With DFT-r2SCAN, we obtain for SrAu2(CN)4 (P4/mmm) a magnetization M of 0.00 μB/atom.
With DFT-r2SCAN, we obtain for CaPb2F6 (P-3) a magnetization M of 0.00 μB/atom.
With r2SCANh, we obtain for Ac4BiBrO4 (#12) a computed direct gap Eg^dir of 0.44 eV and a ρ_calc of 8.44 g/cm^3.
Calculations on scheelite-type O4PbW (#88) with r2SCANh yield a computed band gap Eg of 4.39 eV. In experiments on it, the band gap is 3.9 eV (scheelite).
Calculations on BaBe5P4 (I-4m2) with DFT-r2SCAN yield a ρ_calc of 3.27 g/cm^3 and an E_coh of 4.04 eV per atom.
With DFT-r2SCAN, we obtain for Cr2O5V (#15) a maximum atomic magnetic moment μ_max of 2.25 μB, a saturation magnetization of 0.00 T and a FM stabilisation energy against the most favourable competing order of -12 meV per magnetic atom.
With DFT-HSE06, we obtain for AlC2LiN4 (#12) a computed direct gap Eg^dir of 5.13 eV, a ρ_calc of 2.41 g/cm^3 and an energy relative to the most stable decomposition products of 85 meV/atom.
Calculations on EuRh2Sb (Cmcm) with the free ion's multiplets yield an effective magnetic moment of the free f ion at 300 K of 3.1 μB.